First-principles data

Pt3Au3Zn2Al4 (P-3m1), (11-20) surface
functional: r²SCAN
surface energy per unit area: 0.97 J m⁻²

NdCuO<sub>3</sub> (Pbcm), (111) slab
functional: r²SCAN
surface energy per unit area: 0.97 J m⁻²

Sr<sub>4</sub>AcAsSe<sub>4</sub> (P4/nmm), (001) slab
functional: r²SCAN+rVV10
surface energy per unit area: 0.52 J m⁻²

orthorhombic zinc silicon nitride, (110) slab
functional: r²SCAN+rVV10
remark: may be polar
surface energy per unit area: 2.58 J m⁻²

MgHfS2 (P63/mmc), (10-14) surface
functional: r²SCAN
surface energy per unit area: 1.16 J m⁻²

NbVN<sub>3</sub> (Cmcm), (132) slab
functional: r²SCAN
surface energy per unit area: 1.45 J m⁻²

Mg<sub>10</sub>Cu<sub>9</sub>Si<sub>2</sub> (Fmm2), (001) slab
functional: r²SCAN
surface energy per unit area: 0.77 J m⁻²

Mg<sub>2</sub>InPN<sub>4</sub> (I-42m), (001) slab
functional: r²SCAN+rVV10
remark: may be polar
surface energy per unit area: 2.50 J m⁻²

Mn<sub>8</sub>CoNiPt<sub>6</sub> (P4<sub>2</sub>/mcm), (100) slab
functional: r²SCAN
surface energy per unit area: 2.11 J m⁻²

Sr2MgTeO6 (I4/m), (110) surface
functional: r²SCAN
surface energy per unit area: 1.41 J m⁻²

RhSe<sub>2</sub> (rhodium diselenide) (Pnma), (301) slab
functional: r²SCAN
remark: perhaps lowered by a distortion
surface energy per unit area: 0.58 J m⁻²

AcNbO<sub>4</sub> (P2/c), (010) slab
functional: r²SCAN+rVV10
surface energy per unit area: 0.79 J m⁻²

SrCo2F6 (P-31m), (2-1-12) surface
functional: r²SCAN
surface energy per unit area: 0.57 J m⁻²

monazite-type thorium orthosilicate, (110) slab
functional: r²SCAN
surface energy per unit area: 0.79 J m⁻²

4H-zinc(II) sulfide, (11-20) slab
functional: r²SCAN
surface energy per unit area: 0.52 J m⁻²

Li3LaN2 (Ia-3), (321) surface
functional: r²SCAN
remark: may be polar
surface energy per unit area: 0.94 J m⁻²